Computed values

crystal	space group	theory	formation energy [eV atom⁻¹]
Sr<sub>2</sub>Pb<sub>2</sub>Cu<sub>3</sub>CmO<sub>8</sub>	P2/m	r2SCAN+U	-1.93
Al<sub>4</sub>Ti<sub>2</sub>Zr	I4/mmm	r2SCAN	-0.48
Hg<sub>2</sub>Rb<sub>3</sub>Cl<sub>7</sub>	I4/mmm	r2SCAN+rVV10	-1.58
Pd<sub>3</sub>Ni<sub>3</sub>Ge<sub>2</sub>Si	P-62m	r2SCAN	-0.48
Sc2IrPtGa4	Amm2	r2SCAN	-0.88
TaPdBa<sub>4</sub>O<sub>8</sub>	Cmmm	r2SCAN	-2.70
Ni<sub>5</sub>ErSi<sub>3</sub>	Pnma	r2SCAN	-0.73
In<sub>2</sub>CaF<sub>8</sub>	C2/m	r2SCAN	-3.10